Calculated properties

We ran rev-vdW-DF2 on scission of PtF6* into PtF5* and F* on the (011) face of PtSi terminated by Si (axes b < a < c) (remark: it probably has a faster way to split; further bonds break past the saddle) and found that its Pt–F distance in the transition state, breaking bond is 2.37 angstrom, its TS imaginary mode frequency with a frozen slab (absolute value) is 89 cm⁻¹, its q_ads(TS), net Bader charge is -2.03 e and its ZPE(TS) − ZPE(reactant state) is -0.02 eV.